Computed values

cesium rubidium platinum chloride CsRbPtCl6 (F-43m, #216), pressurized to 8 GPa
functional: PET-MAD-S 1.6 (machine-learned potential)
remark: without LO-TO splitting
ω_max(Γ): 373 1/cm

PbHfO2S (P4/mmm, #123)
functional: PBEsol
lowest q = 0 optical phonon frequency ν_opt (minus sign if imaginary): -99.12 1/cm

VCr2AlO6 (R3)
functional: BLYP
remark: not the ground state
highest spin magnetic moment among all atomic sites: 2.803 Bohr magnetons

rock salt silver chloride (Fm-3m, #225), pressurized to 4 GPa
functional: r2SCAN
mh* (harmonic average over directions): 0.651 m0
melting temperature: 778.9 K
experiment: AgCl (Fm-3m) at ambient pressure: melting point 455 °C (approximate)

Cd4ZnO5 (I4/mmm)
functional: PBE
remark: doubtful
electronic density of states near the Fermi level (within about 0.2 eV): 0.045 states/eV per atom

Sr3Hf2TiO9 (P-3m1)
functional: SevenNet-0 (machine-learned potential)
lowest q = 0 optical phonon frequency ν_opt (minus sign if imaginary): -96.13 1/cm

tantalum titanium silicide TaTi3Si4 (Pmmm, #47), +3% biaxial strain parallel to (001)
functional: r2SCAN
atomic volume: 15.2 A^3/atom

ordered PbGe2.5Si2.5 (P3m1, #156), +1.6% (0001) biaxial strain, out-of-plane dimension fixed
functional: LAK
calculated electronic band gap: 0.00 eV

molybdenum disulphide, 2D slab, uniaxially strained by -2% along a shortest lattice vector
functional: PBE
remark: without LO-TO splitting
ω_max(Γ): 462 1/cm

Ge7C (P3m1, #156), +1.5% shear deformation between [0001] and [1-100]
functional: PBEsol
mean nearest-neighbor separation: 2.281 Å
shortest C–neighbor distance in the first coordination shell: 1.991 Å
longest C bond length in the first coordination shell: 2.016 Å

vanadium hafnium tantalum carbide V2HfTa2C5 (Immm, #71), +1.6% (010) biaxial strain, out-of-plane dimension fixed
functional: r2SCAN
mean nearest-neighbor separation: 2.172 Å
shortest Ta–neighbor distance in the first coordination shell: 2.189 Å
longest Ta bond length in the first coordination shell: 2.312 Å

TiZr2SiO8 (I-4, #82)
functional: LDA
average electron effective mass: 2.16 m0

thallium lead iodide (Pm-3m, #221)
functional: PET-MAD-S 1.6 (machine-learned potential)
formation energy: -0.76 eV/atom

lead zinc selenide Pb3ZnSe4 (P3m1, #156)
functional: PET-OMAD-S (machine-learned potential)
atomic volume: 32.5 A^3/atom

VTaC2 (P4/mmm)
functional: PET-OMat-S (machine-learned potential)
formation energy: -0.52 eV/atom

SmNiFeSn2 intermetallic (I-4m2, #119), pressurized to 4 GPa
functional: PBEsol
dilatation ΔV/V: -4.258 %

ScY6Li intermetallic (P-6m2, #187)
functional: PET-MAD-S 1.6 (machine-learned potential)
atomic volume: 30.5 A^3/atom

indium aluminum phosphide In2AlP3 (P3m1, #156)
functional: PBE
remark: doubtful
mean high-frequency relative permittivity: 10.06
n_avg (long-wavelength limit, mean over directions): 3.172

TiBiSc2O6 (R32), at 4 GPa
functional: PBE
dilatation ΔV/V: -3.193 %

In2Al3P5 (Imm2)
functional: GFN1-xTB (tight binding)
bulk modulus K: 70 GPa

ordered Pd2Si0.5Ge0.5 (P-6m2, #187)
functional: PBEsol
electronic density of states near the Fermi level (within about 0.2 eV): 0.491 states/eV per atom

TaNbAsP (Imm2), +0.8% uniaxial strain along [010]
functional: PBEsol
calculated electronic band gap: 0.00 eV

sodium lithium zinc sulfide Na3LiZn2S4 (Imm2, #44)
functional: PBEsol
atomic volume: 19.4 A^3/atom

h-scandium nitride (P63/mmc, #194)
functional: MS2
formation energy: -1.92 eV/atom
experiment: ScN (Fm-3m): formation enthalpy -75 kcal/mol (298 K)

Ge2N2O (Cmc21, #36), -1.5% [001] uniaxial strain
functional: PBEsol
mh* (harmonic average over directions): 1.837 m0
strain energy: 2.378 meV atom⁻¹
axial stress under uniaxial loading (tensile positive): -3.253 GPa

iridium cobalt nickel silicide IrCoNiSi6 (I4mm, #107)
functional: PET-OMat-S (machine-learned potential)
lowest q = 0 optical phonon frequency ν_opt (minus sign if imaginary): 102.1 1/cm

AlB3N2P2 (P3m1, #156), -1.2% biaxial strain parallel to (0001)
functional: GFN1-xTB (tight binding)
electronic density of states near the Fermi level (within about 0.2 eV): 0.168 states/eV per atom
strain energy: 6.203 meV atom⁻¹
average in-plane stress (tensile positive): -7.684 GPa

yttrium oxyorthogermanate (C2/c, #15), +0.8% biaxial strain parallel to (001)
functional: PBE
longest Ge bond length in the first coordination shell: 1.801 Å
out-of-plane strain ε⊥ for the (001) orientation: -0.843 %

Sn3Si (P-4m2)
functional: LDA
elastic tensor component C44: 41.17 GPa
Voigt-Reuss-Hill Poisson ratio ν_VRH: 0.243
Vickers hardness (empirical model): 5.050 GPa
polycrystalline P-wave velocity: 4.252 km/s
transverse elastic wave velocity in the polycrystal: 2.476 km/s
θD from elastic constants: 265.4 K

Al4Te2SeS (P3m1, #156), pressurized to 2 GPa
functional: PBE+D3(BJ)
atomic volume: 25.1 A^3/atom

YGaO3 (R3c)
functional: PBE
density: 5.849 g/cm^3
mean nearest-neighbor separation: 2.021 Å
lattice parameter a: 5.450 Å
c lattice constant: 13.68 Å
average of the 6 shortest interatomic distances from the Y site: 2.313 Å

ruthenium cobalt platinum silicide RuCoPtSi6 (P3m1, #156)
functional: PBEsol
electronic density of states near the Fermi level (within about 0.2 eV): 0.352 states/eV per atom